DFT results

Rb2TeBr3Cl3 in Cm by hybrid DFT (HSE06) (remark: doubtful: it includes the strain energy of another functional's geometry) => mixing energy relative to Rb$_2$TeBr$_6$ and Rb$_2$TeCl$_6$ in the I4/m structure 3.594 meV per atom